rubidium germanium iodide in No. 19 by r2SCAN+rVV10 and r2SCAN -> position of the strongest infrared absorption band 44 cm-1, intensity of the strongest infrared line 244 km/mol, sum of infrared (IR) band intensities 796 km/mol, highest polar LO phonon frequency 172 cm-1
KAg2TaSe4 in No. 40 by r2SCAN+rVV10 and r2SCAN -> position of the strongest infrared absorption band 262 cm-1, intensity of the strongest infrared line 100 km/mol, sum of infrared (IR) band intensities 515 km/mol, highest polar LO phonon frequency 284 cm-1
Ba3AlF9 in Pnma by DFT (r2SCAN) -> position of the strongest infrared absorption band 592 cm-1, intensity of the strongest infrared line 461 km/mol, sum of infrared (IR) band intensities 3355 km/mol, highest polar LO phonon frequency 658 cm-1
SrAg2S2 in No. 164 by DFT (r2SCAN) -> position of the strongest infrared absorption band 176 cm-1, intensity of the strongest infrared line 863 km/mol, sum of infrared (IR) band intensities 1373 km/mol, highest polar LO phonon frequency 256 cm-1
palladium selenite in No. 11 by r2SCAN+rVV10 and r2SCAN -> position of the strongest infrared absorption band 707 cm-1, intensity of the strongest infrared line 518 km/mol, sum of infrared (IR) band intensities 2051 km/mol, highest polar LO phonon frequency 806 cm-1
Sr2ScGaSe5 in No. 36 by r2SCAN+rVV10 and r2SCAN -> position of the strongest infrared absorption band 178 cm-1, intensity of the strongest infrared line 767 km/mol, sum of infrared (IR) band intensities 2540 km/mol, highest polar LO phonon frequency 301 cm-1
magnesium hydrogen selenite in No. 14 by DFT (r2SCAN) -> position of the strongest infrared absorption band 2948 cm-1, intensity of the strongest infrared line 4214 km/mol, sum of infrared (IR) band intensities 10457 km/mol, highest polar LO phonon frequency 3045 cm-1
strontium nitrate in No. 205 by DFT (r2SCAN) -> position of the strongest infrared absorption band 1385 cm-1, intensity of the strongest infrared line 3323 km/mol, sum of infrared (IR) band intensities 4070 km/mol, highest polar LO phonon frequency 1480 cm-1
Y3BiO7 in Cmcm by DFT (r2SCAN) -> position of the strongest infrared absorption band 252 cm-1, intensity of the strongest infrared line 1733 km/mol, sum of infrared (IR) band intensities 9127 km/mol, highest polar LO phonon frequency 693 cm-1
YBi2NiO6 in No. 146 by r2SCAN+U and HSE06 -> position of the strongest infrared absorption band 256 cm-1, intensity of the strongest infrared line 2915 km/mol, sum of infrared (IR) band intensities 9710 km/mol, highest polar LO phonon frequency 565 cm-1
AlGeO3 in P-31m by DFT (r2SCAN) -> position of the strongest infrared absorption band 558 cm-1, intensity of the strongest infrared line 1325 km/mol, sum of infrared (IR) band intensities 3861 km/mol, highest polar LO phonon frequency 855 cm-1
AgGaSnTe4 in No. 82 by r2SCAN+rVV10 and r2SCAN -> position of the strongest infrared absorption band 205 cm-1, intensity of the strongest infrared line 235 km/mol, sum of infrared (IR) band intensities 788 km/mol, highest polar LO phonon frequency 212 cm-1
Na3Al(HPO4)(PO4)(OH) in No. 12 by DFT (r2SCAN) -> position of the strongest infrared absorption band 3002 cm-1, intensity of the strongest infrared line 3046 km/mol, sum of infrared (IR) band intensities 11733 km/mol, highest polar LO phonon frequency 3777 cm-1
Ca(PF6)F in P-1 by DFT (r2SCAN) -> position of the strongest infrared absorption band 762 cm-1, intensity of the strongest infrared line 712 km/mol, sum of infrared (IR) band intensities 3052 km/mol, highest polar LO phonon frequency 965 cm-1
cesium fluorosulfate in No. 14 by DFT (r2SCAN) -> position of the strongest infrared absorption band 1280 cm-1, intensity of the strongest infrared line 666 km/mol, sum of infrared (IR) band intensities 2108 km/mol, highest polar LO phonon frequency 1334 cm-1
MgBe2Te3 in No. 9 by r2SCAN+rVV10 and r2SCAN -> position of the strongest infrared absorption band 416 cm-1, intensity of the strongest infrared line 557 km/mol, sum of infrared (IR) band intensities 2282 km/mol, highest polar LO phonon frequency 470 cm-1
Lu2Mo4O15 in P21/c by DFT (r2SCAN) -> position of the strongest infrared absorption band 846 cm-1, intensity of the strongest infrared line 2548 km/mol, sum of infrared (IR) band intensities 17950 km/mol, highest polar LO phonon frequency 1000 cm-1
Ba2LaCu5S6 in No. 12 by DFT (r2SCAN) -> position of the strongest infrared absorption band 177 cm-1, intensity of the strongest infrared line 938 km/mol, sum of infrared (IR) band intensities 3706 km/mol, highest polar LO phonon frequency 380 cm-1
La3ZnAlS7 in P63 by DFT (r2SCAN) -> position of the strongest infrared absorption band 229 cm-1, intensity of the strongest infrared line 1565 km/mol, sum of infrared (IR) band intensities 5719 km/mol, highest polar LO phonon frequency 487 cm-1
potassium nitrite in No. 8 by DFT (r2SCAN) -> position of the strongest infrared absorption band 1243 cm-1, intensity of the strongest infrared line 1043 km/mol, sum of infrared (IR) band intensities 1265 km/mol, highest polar LO phonon frequency 1361 cm-1
ZnGa2TeO6 in C2/c by DFT (r2SCAN) -> position of the strongest infrared absorption band 354 cm-1, intensity of the strongest infrared line 1783 km/mol, sum of infrared (IR) band intensities 7590 km/mol, highest polar LO phonon frequency 787 cm-1
Ba5OS4 in No. 79 by r2SCAN+rVV10 and r2SCAN -> position of the strongest infrared absorption band 146 cm-1, intensity of the strongest infrared line 1219 km/mol, sum of infrared (IR) band intensities 4375 km/mol, highest polar LO phonon frequency 307 cm-1
strontium disulfate in No. 2 by DFT (r2SCAN) -> position of the strongest infrared absorption band 1264 cm-1, intensity of the strongest infrared line 1206 km/mol, sum of infrared (IR) band intensities 5274 km/mol, highest polar LO phonon frequency 1348 cm-1
Ga2SeS2 in No. 109 by r2SCAN+rVV10 and r2SCAN -> position of the strongest infrared absorption band 273 cm-1, intensity of the strongest infrared line 557 km/mol, sum of infrared (IR) band intensities 1219 km/mol, highest polar LO phonon frequency 386 cm-1
Ni9O10 in No. 2 by r2SCAN+U and HSE06 -> position of the strongest infrared absorption band 354 cm-1, intensity of the strongest infrared line 2091 km/mol, sum of infrared (IR) band intensities 10284 km/mol, highest polar LO phonon frequency 626 cm-1
Ca4As2Se in No. 227 by r2SCAN+rVV10 and r2SCAN -> position of the strongest infrared absorption band 202 cm-1, intensity of the strongest infrared line 1579 km/mol, sum of infrared (IR) band intensities 1820 km/mol, highest polar LO phonon frequency 260 cm-1
Zn2Sc2O5 in No. 160 by DFT (r2SCAN) -> position of the strongest infrared absorption band 260 cm-1, intensity of the strongest infrared line 2704 km/mol, sum of infrared (IR) band intensities 7396 km/mol, highest polar LO phonon frequency 779 cm-1
barium zinc tantalate in No. 164 by DFT (r2SCAN) -> position of the strongest infrared absorption band 214 cm-1, intensity of the strongest infrared line 3523 km/mol, sum of infrared (IR) band intensities 16755 km/mol, highest polar LO phonon frequency 812 cm-1
TlNbOBr4 in No. 5 by r2SCAN+rVV10 and r2SCAN -> position of the strongest infrared absorption band 694 cm-1, intensity of the strongest infrared line 2407 km/mol, sum of infrared (IR) band intensities 3646 km/mol, highest polar LO phonon frequency 785 cm-1
MgZnO2 in No. 33 by DFT (r2SCAN) -> position of the strongest infrared absorption band 429 cm-1, intensity of the strongest infrared line 556 km/mol, sum of infrared (IR) band intensities 1998 km/mol, highest polar LO phonon frequency 670 cm-1
B2S2O9 in No. 5 by r2SCAN+rVV10 and r2SCAN -> position of the strongest infrared absorption band 851 cm-1, intensity of the strongest infrared line 2206 km/mol, sum of infrared (IR) band intensities 11542 km/mol, highest polar LO phonon frequency 1456 cm-1
OsPS in No. 14 by DFT (r2SCAN) -> position of the strongest infrared absorption band 318 cm-1, intensity of the strongest infrared line 458 km/mol, sum of infrared (IR) band intensities 1729 km/mol, highest polar LO phonon frequency 474 cm-1